Computed values

## C<sub>11</sub>H<sub>15</sub>N<sub>3</sub>O<sub>6</sub> [P-1, triclinic]
r2SCAN+rVV10 results
avg. Bader charge (C): 0.31 e
avg. Bader charge (H): 0.32 e
avg. Bader charge (O): -1.00 e
avg. Bader charge (N): -0.76 e